DFT results

formula; space group; system; theory; remark; result
CsAgTeS3; P21/c; substitutional Mg impurity at the Ag site, 1 in 4; DFT (PBEsol); -; highest spin magnetic moment among all atomic sites 0.069 μ_B
NaHF2; Pnnm; substitutional Cd impurity at the Na site, 1 in 8; hybrid DFT (HSE06); doubtful: it includes the strain energy of another functional's geometry; substitutional energy 4.04 eV